Task: estimate the rev-vdW-DF2 result for a (001) slab of lutetium dodecaboride (LuB<sub>12</sub>) (No. 225) (3.7 Å thin film) (remark: doubtful: it includes the strain energy of another functional's geometry).
Answer: surface energy per unit area 3.95 J/m^2

Q: What does GGA-PBEsol give for a (100) slab of TaSiP (No. 129) (8.5 Å thin film)?
A: The surface energy per unit area is 2.24 J/m^2.